First-principles data

crystal  system  functional  remark  interatomic distance between bonded Ge and H atoms [Å]  d_Ge-Ge [Å]  germanium–fluorine bond distance to the adsorbate [Å]
H-terminated Ge(100)-(2×1) (one H per dimer atom)  surface Ge atom (bonded to H and 2 Ge, and to F of the adsorbate; level with the adsorbate-free surface's top heavy atom; one of 2 alike) beside reacted ClF3 (split into ClF (on H) and 2 × F (on Ge)), surface coverage 0.78 nm⁻²  r2SCAN+rVV10  other products may be lower  1.54  2.43  1.79